Computed values

r²SCAN predicts that Mg₃W₂Al₁₈ (Fd3̄m) has an unscreened Drude ħω_p of 2.15 eV, a position of the lowest plasmon resonance of 16.75 eV, a LSPR quality factor −ε′/ε″ (λ = 633 nm) of 0.16, a solar absorptance of an opaque sample of 33 %, a visible transmittance T_vis at a film thickness of 10 nm of 11 % and an avg. Im ε_inter for λ from 800 to 2500 nm of 65.

r²SCAN+rVV10 gives Y2CoC (Immm) an unscreened Drude ħω_p of 2.60 eV, a lowest of the three principal unscreened plasma energies of 1.11 eV, a position of the lowest plasmon resonance of 7.38 eV, a LSPR quality factor −ε′/ε″ (λ = 633 nm) of 0.01, a solar absorptance of an opaque sample of 50 % and a visible transmittance T_vis at a film thickness of 10 nm of 34 %.

r²SCAN gives NbRhIrCu (F-43m) an unscreened Drude ħω_p of 2.90 eV, a position of the lowest plasmon resonance of 14.25 eV, a solar absorptance of an opaque sample of 40 %, a visible transmittance T_vis at a film thickness of 10 nm of 16 % and an avg. Im ε_inter for λ from 800 to 2500 nm of 49.

r²SCAN predicts that HfPtCu₄ (F4̄3m) has an unscreened Drude ħω_p of 3.12 eV, a position of the lowest plasmon resonance of 1.61 eV, a width of the transparent window on the high-energy side of the plasmon of 0.00 eV, a solar absorptance of an opaque sample of 42 %, a visible transmittance T_vis at a film thickness of 10 nm of 20 % and an avg. Im ε_inter for λ from 800 to 2500 nm of 40.

r²SCAN gives Mn2PtAl (I-4m2) an unscreened Drude ħω_p of 2.03 eV, a position of the lowest plasmon resonance of 17.43 eV, a solar absorptance of an opaque sample of 45 %, a visible transmittance T_vis at a film thickness of 10 nm of 18 % and an avg. Im ε_inter for λ from 800 to 2500 nm of 31.

r²SCAN gives Y₂AgIn₂ (Amm2) an unscreened Drude ħω_p of 3.90 eV, a lowest of the three principal unscreened plasma energies of 3.34 eV, a position of the lowest plasmon resonance of 12.19 eV, a solar absorptance of an opaque sample of 46 %, a visible transmittance T_vis at a film thickness of 10 nm of 31 % and a spectral width of the hyperbolic regime of 0.00 eV.

r²SCAN predicts that SrAu₂ZnAl (I4̄m2) has an unscreened Drude ħω_p of 5.80 eV, a lowest of the three principal unscreened plasma energies of 4.14 eV, a position of the lowest plasmon resonance of 8.84 eV, a LSPR quality factor −ε′/ε″ (λ = 633 nm) of 0.67, a solar absorptance of an opaque sample of 29 % and a visible transmittance T_vis at a film thickness of 10 nm of 25 %.

r²SCAN predicts that Mg3Rh5P2 (P4/mbm) has an unscreened Drude ħω_p of 3.81 eV, a lowest of the three principal unscreened plasma energies of 2.12 eV, a position of the lowest plasmon resonance of 19.41 eV, a LSPR quality factor −ε′/ε″ (λ = 633 nm) of 0.24, a solar absorptance of an opaque sample of 43 % and a visible transmittance T_vis at a film thickness of 10 nm of 33 %.